1. TaNb₅N₆ [No. 187], +1.2% (0001) biaxial strain: PW91 density of states N(E) averaged over approximately E_F ± 0.4 eV 0.226 states/eV per atom
2. W3SeO12 [Pmm2]: DFT (PBEsol) theoretical minimum direct energy gap 1.058 eV
3. ordered Hg₀.₅Zn₀.₅Se [No. 156], in the HgZnS₂ lattice: Stillinger-Weber (force field) (remark: without LO-TO splitting) ω_max(Γ) 357 1/cm
4. W3MoSe8 [Pmm2]: PBE0@PBE theoretical minimum direct energy gap 2.216 eV
5. Ti₂Ag [No. 139]: optB88-vdW density of states N(E) averaged over approximately E_F ± 0.2 eV 0.812 states/eV per atom, average v_F 3.050 10⁵ m/s
6. Y2TaNbO8 [P-4m2], -0.5% biaxial strain in the (100) plane: PET-MAD-S 1.6 (machine-learned potential) average volume per atom 14.6 Å^3/atom
7. BaCaHfZrO₆ [No. 82], (100)-plane biaxial strain: +1%, cell clamped out of plane: DFT (PBEsol) hole eff. mass (directional harmonic avg.) 1.285 m_e, total energy per atom referenced to zero strain 3.107 meV atom⁻¹, mean in-plane stress σ_∥ (positive = tensile) 3.910 GPa
8. TiNiSi3 [Cmmm]: DFT (PBE) unit cell dimension a 3.843 Å, lattice parameter b 20.25 Å, c-axis length 3.690 Å